Compound	Symmetry	Theory	Result	measured
MnNi15As4	P4/mmm	r²SCAN+SOC	magnetic anisotropy constant 0.032 MJ/m³; magnetic anisotropy energy 0.0076 meV per magnetic atom	-
tetragonal Ti2Mn2Ir2AlSi	#115	r²SCAN+SOC	magnetic anisotropy constant 0.25 MJ/m³; magnetic anisotropy energy 0.33 meV per magnetic atom	-
tetragonal WFeAl	#107	r²SCAN+SOC	magnetic anisotropy constant 0.70 MJ/m³; magnetic anisotropy energy 0.18 meV per magnetic atom	-
Cs2EuCl4	I4/mmm	r²SCAN+SOC	magnetic anisotropy constant 0.19 MJ/m³; magnetic anisotropy energy 0.31 meV per magnetic atom	-
Sc2HfCo3	P4/mmm	r²SCAN+SOC	magnetic anisotropy constant -0.31 MJ/m³; magnetic anisotropy energy -0.060 meV per magnetic atom	-
tetragonal Fe2CoSi	#99	r²SCAN+SOC	magnetic anisotropy constant -0.75 MJ/m³; magnetic anisotropy energy -0.068 meV per magnetic atom	-
tetragonal TiV2Fe3	#123	r²SCAN+SOC	magnetic anisotropy constant -0.059 MJ/m³; magnetic anisotropy energy -0.0058 meV per magnetic atom	-
MnZrSe3	P21/m	r²SCAN+SOC	magnetic anisotropy constant 0.053 MJ/m³; magnetic anisotropy energy 0.039 meV per magnetic atom	-
hexagonal YCo3Zn2	#191	r²SCAN+SOC	magnetic anisotropy constant 0.33 MJ/m³; magnetic anisotropy energy 0.060 meV per magnetic atom; magnetic anisotropy field 1.5 T; magnetic hardness parameter 1.17; bound on the energy product 59 kJ/m³	-
monoclinic Co2Ni6Rh	#12	r²SCAN+SOC	magnetic anisotropy constant 1.07 MJ/m³; magnetic anisotropy energy 0.083 meV per magnetic atom; magnetic anisotropy field 2.5 T; magnetic hardness parameter 1.07; bound on the energy product 235 kJ/m³	-
tetragonal HfTi5Mn4	#123	r²SCAN+SOC	magnetic anisotropy constant -1.30 MJ/m³	-
tetragonal V5CrGa2	#139	r²SCAN+SOC	magnetic anisotropy constant -0.17 MJ/m³	-
Ni5Pt6Ga	Immm	r²SCAN+SOC	magnetic anisotropy constant 1.99 MJ/m³; magnetic anisotropy energy 0.40 meV per magnetic atom; magnetic anisotropy field 11 T; magnetic hardness parameter 3.54; bound on the energy product 40 kJ/m³	-
monoclinic CoNi	#12	r²SCAN+SOC	magnetic anisotropy constant 1.12 MJ/m³; magnetic anisotropy energy 0.074 meV per magnetic atom; magnetic anisotropy field 2.0 T; magnetic hardness parameter 0.83; bound on the energy product 402 kJ/m³	Co0.5Ni0.5 (alloy, Fm-3m): magnetic anisotropy constant = -0.0108 MJ/m³ (293 K, K1; composition in %)
trigonal Fe2Te	#164	r²SCAN+SOC	magnetic anisotropy constant 6.20 MJ/m³; magnetic anisotropy energy 1.1 meV per magnetic atom; magnetic anisotropy field 13 T; magnetic hardness parameter 2.36; bound on the energy product 278 kJ/m³	-
monoclinic Co2Ni8Zn	#12	r²SCAN+SOC	magnetic anisotropy constant 0.085 MJ/m³; magnetic anisotropy energy 0.0063 meV per magnetic atom; magnetic anisotropy field 0.25 T; magnetic hardness parameter 0.38; bound on the energy product 122 kJ/m³	-